| compound | space group | system | theory | remark | result |
|---|---|---|---|---|---|
| full-Heusler Fe$_{2}$NbAl | Fm-3m | (100) facet, terminated by a half layer of Fe, with NbAl beneath, from the bulk band edges | r²SCAN | - | E$_{vac}$ − E$_{CBM}$ 3.56 eV |
| polar orthorhombic HfO$_{2}$ | - | migration of the $\mathrm{In_{Hf}}$–$\mathrm{V_{Hf}}$ pair, net charge -5 | RPA+ on HSE06's orbitals | The guest and the vacancy have formal charges of one sign, so they may repel, and be kept together only by the definition; The r2SCAN search in 96 sites also met a path whose top is at only about 2.2 eV; this method missed its lab check | migration barrier in the (0 1 0) plane 2.87 eV |
| rhombohedral CoBO$_{3}$ | R-3c | O vacancy | r2SCAN with HSE06 band edges | - | luminescence band width at 300 K for capture of a hole by the defect with charge 0 0.47 eV |
| hcp Ni | P63/mmc | neutral Ni vacancy, Ni-rich | r²SCAN | - | formation energy of the unrelaxed defect 1.43 eV; net moment change -0.3 μB |
| tetragonal Ba$_{2}$OTe | P4/nmm | Tm atom occupying a Ba lattice site, 2a site, fractional coordinates 0.75, 0.25, 0, growth limit where the defect forms most readily | r2SCAN+rVV10 with HSE06 band edges | - | formation energy with the Fermi level at midgap -0.79 eV |
| orthorhombic HgCd$_{2}$Te$_{3}$ | Cmc2$_{1}$ | N atom occupying a Te lattice site, 8b lattice site, (x, y, z) = (0.17, 0.33, 0.87), growth limit where this defect forms most easily | r2SCAN+rVV10 with HSE06 band edges | - | energy of formation for net charge +1 with the electron chemical potential at the VBM 4.69 eV; energy of formation for net charge 0 with the electron chemical potential at the VBM 4.15 eV; energy of formation for net charge -1 with the electron chemical potential at the VBM 4.19 eV |
| tetragonal SrTiO$_{3}$ | P4mm | F atom occupying an O lattice site, at (0.5, 0.5, 0.02) on the 1b Wyckoff position | HSE06 | By its imaginary polar vibration the perfect crystal would distort at 0 K, and these numbers are for the undistorted form | charge-state transition level (+/0) referenced to the VBM 3.36 eV; charge-state transition level (+/0) under the CBM 0.00 eV |
| monoclinic Sr$_{3}$NiScO$_{6}$ | C2/c | - | r2SCAN+U | - | hull distance 0.0 meV per atom; volumetric mass density 5.27 g/cm^3 |
| Gd$_{x}$Er$_{1-x}$PdSi (x = 0.75) | Pmmn | disordered solid solution | r²SCAN | - | E$_{f}$ -1.01 eV per atom |
| rhombohedral LiTaO$_{3}$ | R3c | As diffusing interstitially, net charge +5 | HSE06 | The lowest form's or the saddle's largest moves, in the smaller cell and then in HSE06, add up to over 0.8 Å, so HSE06's value is less sure | migration energy (E$_{m}$) for three-dimensional transport 3.04 eV |
| Sc3Te | Cmcm | (021) surface, ending in Sc over ScTe | r²SCAN | - | out-of-plane displacement of outer scandium atoms (positive away from the slab centre) -0.01 Å |
| Zr0.257Ce0.743O2 | Fm-3m | random alloy | HSE06 | - | calculated band gap with SOC 3.43 eV |